Computed values

The band of the O-H stretch of hydrogen-bonded OH bonded to two Hf (one mode per cell) at the reacting site before the step N-H* + SiMe3(NMe2) → N-SiMe3* + HNMe2 on aminated monoclinic-phase HfO2(001) surface with 3.8 nm⁻² bridging NH2 plus 3.8 nm⁻² bridging OH (1.1 nm² supercell) was studied in PBEsol (remark: not checked against measurements; rough, from few k-points), where its IIR per cell (in-plane, x + y) equals 2600 km/mol. a polar-face SiO2/4H-SiC structure with one C atom near the interface replaced by B (1.3 Å into the 4H-SiC from its (0001) silicon-face interface with SiO2 (interface 1)) was studied in HISS (remark: one site in one model; one charge is only metastable; includes a wider rearrangement of the stack; the same calculation in HSE06 missed its lab check), where its ε(+1/0) − E_VBM, 4H-SiC equals -0.67 eV. Vacancy-mediated vanadium diffusion in MoSi2 (molybdenum disilicide) (I4/mmm, no. 139) (replacing molybdenum, with a molybdenum-site vacancy as its partner) was studied in optB86b-vdW on r²SCAN geometries (remark: not checked against measurements; may not be converged with the cell's size), where its binding energy of the solute–vacancy pair (positive values mean binding) equals 0.00 eV. Within rev-vdW-DF2, Pd in place of one Si atom 3.0 Å below the Co/Si-terminated CoSi(100) surface (remark: this method missed its lab check on pure metals) is found to have a segregation energy E_seg with respect to the same type of site at a depth of 4.4 Å (negative if this site is favoured) of -0.04 eV. Within r²SCAN+rVV10//rev-vdW-DF2, atomic Cl on Ni2Si(100) (δ phase, axes b < a < c, Ni-terminated) precovered with 15.3 Si per square nanometre (1.05 nm² surface supercell) (remark: the same calculation in rev-vdW-DF2 missed its lab check on clean surfaces) is found to have an adsorption energy E_ads (negative = bound) of -3.55 eV and a ΔΔE_ads vs. clean surface (positive = weaker binding) of 0.14 eV. A C atom (in CH3; bonded to 3 H, and to Si of the surface) of reacted SiHMe3 (split into C2H7Si (on N and Si) and CH3 (on Si)) on clean (0001) surface of β-Si3N4 (adsorbate coverage of 0.67 per nm²) was studied in r²SCAN+rVV10 (remark: the surface is metastable, as it has a lower form; other products may be lower), where its shortest C–H bond length equals 1.08 Å, its longest C–H bond length equals 1.09 Å, its C(adsorbate)-Si(surface) bond distance equals 1.84 Å and its height h above the top non-H atom of the adsorbate-free slab equals 1.4 Å. Within HISS, C replacing O, plus added H, near the interface of an amorphous SiO2 layer on amorphous InGaZnO4 (a-InGaZnO4 side of interface 2, d = 2.5 Å) (remark: one site in one model; a metastable level in HSE06; the glass itself may hold the carrier; the passivant doesn't stay bonded at the defect; includes a wider rearrangement of the stack; an unsure charge correction; its depth differs with its charge; the same calculation in HSE06 missed its lab check) is found to have a trap energy ET − EV for the +6/+5 transition, with respect to the a-InGaZnO4 valence band of 2.88 eV. Within ωB97M-V//r²SCAN+rVV10, the etch step *ZnCl + HCl(g) → *ZnCl-Cl + H (on 1 S) (HCl splitting its H-Cl bond; once the site has reacted with 1 HCl) on bare zinc-blende ZnS(110) (1.22 nm² cell) (remark: not checked against measurements) is found to have an adsorption energy before reaction (negative if bound) of -0.54 eV and a ΔE_rxn (separated reactants → product) of -0.30 eV. Within r²SCAN on HSE06 geometries, a gallium–silicon defect pair (Ga_As–Si_As) in ZB gallium arsenide (charge +1, spin 1, about Cs symmetry, nucleus: As with 4 Ga at 2.45 to 2.48 Å, 3.88 Å from the atom with the most spin, mean of 2 alike) (remark: the ground state is unsure) is found to have a quadrupole coupling constant e²qQ/h of ⁷⁵As of 25.7 MHz and an integrated spin magnetization in the atom's Voronoi volume of 0.039 electrons. HF + HCl attack on the B-O bond of the borosilicate glass cluster B(OH)F-OSi(OH)3, aqueous phase (3 extra explicit H2O, [preassociated etchant] = 1 M, associative mechanism) was studied in ωB97M-V/C-PCM//B3LYP-D4 (remark: this method missed its lab check; in ωB97M-V/SMD it lies below a neighboring minimum, so is no barrier from that side), where its ΔG(separated reactants → TS2) at 25 °C (H transfer) equals 6.4 kJ mol⁻¹. Within rev-vdW-DF2, an ordered monolayer of the thiol C11H25NS (R-SH → RS* + ½ H2, R = 11-aminoundecyl) on clean molybdenum (110) surface (remark: this kind of calculation missed its lab check) is found to have a most stable coverage by energy per molecule (among 3.58, 4.09 and 4.77) of 3.58 molecules/nm². Within HSE06 on r²SCAN geometries, a Zn atom (neighbours O at 1.93, 1.98 and 2.04 Å; H at 1.70 Å; nearest metal In at 2.88 Å; 1.7 Å from the defect) at an O vacancy holding one H (charge -1; as H on metal; the missing O was bonded to 2 In, 1 Ga and 1 Zn; nearest metals In at 1.7 Å, Zn at 2.2 Å, Ga at 2.3 Å, In at 3.1 Å and Ga at 3.4 Å) in amorphous indium gallium zinc oxide with an atomic ratio of In:Ga:Zn = 2:3:1 (remark: such values missed their lab check; a learned potential made the glass; it may ionize in a larger cell; metals trap two of the electrons, and in HSE06 such forms are almost never as stable as charge +1) is found to have an electric quadrupole interaction constant C_Q(⁶⁷Zn) of -18.4 MHz and a quadrupolar asymmetry of 0.80. Within r2SCAN, an aluminum–carbon defect pair (Al_B–C_B) in h-boron nitride (at the measured lattice, charge -1, atom: N with 1 C at 1.31 Å, 1 B at 1.46 Å and 1 Al at 1.87 Å, 1.3 Å from the defect) is found to have a net Bader charge on N in the ground state of -1.84 e and a change in N Bader charge relative to the perfect crystal of 0.38 e. (CH3)2NNH2_ads on cobalt (0001) was studied in optB88-vdW//rev-vdW-DF2 (remark: the same calculation in rev-vdW-DF2 missed its lab check on binding energies), where its ΔG_ads (harmonic approximation, 200 °C, 10 Pa) equals 0.01 eV, its ΔG_ads (harmonic approximation, 300 °C, 10 Pa) equals 0.28 eV and its ΔG_ads (harmonic approximation, 400 °C, 10 Pa) equals 0.55 eV. substitutional Rh at the W site 1.2 Å below the Si-terminated (112) surface of tetragonal WSi2 was studied in r²SCAN+rVV10 on rescaled rev-vdW-DF2 geometries (remark: the same calculation in rev-vdW-DF2 missed its lab check on pure metals), where its ΔE_sub (Rh from Rh(s), W to W(s)) equals -0.61 eV and its segregation energy E_seg with respect to the same type of site at a depth of 5.1 Å (negative if this site is favoured) equals -0.76 eV. Within LAK on r²SCAN geometries, an O atom (bonded to 1 Ga and 2 Zn at 1.81 to 2.05 Å) in amorphous oxide of Ga and Zn in the atomic ratio 1:1 (sample 3, generated by quenching, no defect introduced) (remark: such values missed their lab check; a learned potential made the glass) is found to have a NQCC C_Q for ¹⁷O of 3.39 MHz. The etch step (*NH)2(*O)Si(OH) + H2O(g) + H2O(g) → (*NH)2Si(OH)2 + *OH + H2O(g) (H2O breaking the Si-O back bond, with a second H2O as the proton's relay) on amorphous Si2N2O with 1.7 NH2, 3.4 OH and 3.4 NH per nm² (at the Si that starts bonded to O at 1.62, O at 1.66, N at 1.70 and N at 1.73 Å, whose 1.66 Å bond breaks, 1.18 nm² cell) was studied in r²SCAN+rVV10 (remark: one patch of a glass that a learned potential made; one site of one small amorphous model; the surface is metastable, as it has a lower form), where its vacuum-aligned HOMO level of the starting slab equals -5.58 eV, its pre-reaction lowest unoccupied energy level of the slab with respect to vacuum equals -1.15 eV, its outward dipole moment of the cell at the TS relative to the unreacted surface equals 0.25 e Å and its charge q on the reacting Si at the TS geometry by Hirshfeld partitioning equals 0.50 e. Within r2SCAN, Pd on Mo's site in Mo3Si (Pm-3n) (rich limits set by the pure elements or spontaneous vacancies, ignoring other compounds) (remark: not checked against measurements) is found to have a Pd impurity formation energy in the Mo-rich limit, referenced to bulk Pd of 1.50 eV and a Pd impurity formation energy in the Si-rich limit, referenced to bulk Pd of 1.06 eV. An isolated [001] nanowire with a diameter of 0.64 nm, made of Ta2Si (ditantalum silicide) (I4/mcm, no. 140) (10 atoms/cell, cell formula Ta6Si4, 300 K, I ∥ wire axis) was studied in RPBE on rescaled r²SCAN geometries (remark: not checked against measurements; functionals differ widely on its moments; gapped, so only thermal carriers conduct and the value is very unsure), where its ballistic Landauer conductance equals 0.0672 G₀, its ballistic electrical conductance divided by cross-section area equals 0.0161 ×10¹⁵ S/m², its (G_bal/A)/(G_bal/A)_bulk equals 0.0325 and its σ/σ_bulk (same constant τ) equals 0.0095. Silicon-site tantalum (Ta_Si) in zincblende SiGe (an ordered alloy, charge -1, spin 1, about Td symmetry, nucleus: Si with 4 Ge at 2.39 to 2.40 Å, 7.87 Å from the atom with the most spin, mean of 12 alike) was studied in r²SCAN on HSE06 geometries (remark: the isotropic part lacks core polarization), where its isotropic hyperfine constant a(²⁹Si) equals -1.82 MHz and its anisotropic HF interaction constant b for ²⁹Si (defined by A∥ = a + 2b) equals 0.09 MHz. A Zn atom (bonded to 5 O at 1.95 to 2.16 Å) in amorphous indium gallium zinc oxide with an atomic ratio of In:Ga:Zn = 2:1:3 (sample 4, generated by quenching, no defect introduced) was studied in r²SCAN with semicore states (remark: such values missed their lab check; a learned potential made the glass), where its electric quadrupole interaction constant C_Q(⁶⁷Zn) equals 10.6 MHz. Magnesium-site gold (Au_Mg) in MgZnSe2 (P-4m2, no. 115) (ordered alloy, under the most favorable growth conditions for the defect, Δμ_Au = 0 eV and Δμ_Mg = -2.77 eV relative to the elemental phases) was studied in r²SCAN+rVV10 with HSE06 band edges + a polaron self-interaction correction (remark: not checked against measurements), where its energy of formation for net charge 0 with the electron chemical potential at the VBM equals 1.04 eV. Within PBEsol, the band of the O-H stretch of OH bonded to Si (one mode per cell) at the reacting site before the step O-Hf(C5H5)(OH)2* + H2O → O-Hf(OH)3* + CpH (earlier: HfCp(NMe2)3 binds at O-H and loses NMe2 as HNMe2, then H2O replaces the grafted group's NMe2 with OH, releasing HNMe2 (twice)) on α-cristobalite SiO2(101) with 4.9 single silanols per nm² (1.6 nm² cell) (remark: not checked against measurements; rough, from few k-points) is found to have an IIR per cell (in-plane, x + y) of 340 km/mol. Within ωB97M-V/SMD//B3LYP-D4, the aqueous-phase reaction of H2O with Si(SiH3)(OH)2-SiH3 (Si cluster model) that breaks the Si-Si bond (4 additional explicit water molecules, pure water, direct pathway without an adduct) (remark: this method missed its lab check; in ωB97M-V/SMD it lies below a neighboring minimum, so is no barrier from that side) is found to have a ΔG(separated reactants → TS2) at 25 °C (H transfer) of 69.8 kJ mol⁻¹.